Calculated properties

formula  system  method  remark  q(EF = E_VBM), Si0.5Ge0.5 [e]  most stable defect charge when the Fermi energy is at the bottom of the Si0.5Ge0.5 conduction band [e]
Ge vacancy near the SiO2/Si0.5Ge0.5(001) interface (Si0.5Ge0.5 strained to Si)  d_int = 4.9 Å in Si0.5Ge0.5 (interface #1), 1NN shell: 2 Ge, 2 Si  hybrid DFT (HSE06)  one site in one model; shallow levels aren't counted; the defect moves or rebonds away from this site; its rebonding leaves an atom further out short of a bond  0.00  -2